First-principles data

Crystal, Symmetry, Case, Functional, Remark, Result
cubic BaSnO3, Pm-3m, "neutral native oxygen interstitial, 40-atom cell, from the pure elements", PBE+D3, doubtful: it includes the strain energy of another functional's geometry, formation energy 1.63 eV
RuCuAl, F-43m, "gallium at the aluminum position, 1 in 8", AM05, doubtful: it includes the strain energy of another functional's geometry, substitution energy 0.26 eV
SnS2(001) slab, Fd-3m, 13.2 Å film, PBE, -, surface energy 0.30 J/m2
TaNb2N3(11-20) slab, P-6m2, 8.8 Å film, PBEsol, -, density of states within about 0.2 eV of the Fermi level 0.541 states/eV per atom
Ga3AsBi2(010) slab, Imm2, 6.5 Å film, PBE, doubtful: it includes the strain energy of another functional's geometry, surface energy 0.34 J/m2
Sc3In2N5, C2/m, "neutral native nitrogen interstitial, 30-atom cell, from the pure elements", PW91, doubtful: it includes the strain energy of another functional's geometry, formation energy 3.56 eV
BiSbSeTe2, Cm, -, PBE, -, volume 33.7 Å³/atom
ZrTa5C6, P-3m1, -, PBE, -, density of states within about 0.4 eV of the Fermi level 0.304 states/eV per atom
WC-type WN(11-20) slab, -, 5.7 Å film, PBEsol, -, surface energy 2.05 J/m2
InS, -, freestanding sheet, PBE, -, electron affinity 3.76 eV
SrRu2As2(100) slab, I4/mmm, 6.3 Å film, PBEsol, -, mean distance to the nearest neighbour 2.560 Å; distance between the film's outermost nuclei 4.322 Å; shortest distance between two atoms 2.349 Å
InScN2(11-20) slab, P3m1, 3.5 Å film, PET-OMAD-S (machine-learned potential), -, surface energy 1.39 J/m2
TaAsBr, R3m, "freestanding sheet, 4 layers", PBE+D3(BJ), -, mean distance to the nearest neighbour 2.603 Å; height between the outermost atoms 22.38 Å; mean spacing of the layers 6.310 Å
CrZnTe2, R-3m, -, PET-OMat-S (machine-learned potential), not the ground state, elastic constant C44 16.08 GPa; Poisson's ratio (Hill average) 0.334; longitudinal speed of sound in a polycrystal 3.408 km/s; transverse speed of sound in a polycrystal 1.702 km/s; elastic Debye temperature 198.0 K
In2Ga4P3As3, Cm, -, PBEsol, -, volume 23.0 Å³/atom
InBP2, R3m, "neutral phosphorus on the indium site, 28-atom cell, from the pure elements", r²SCAN+rVV10, -, formation energy -0.23 eV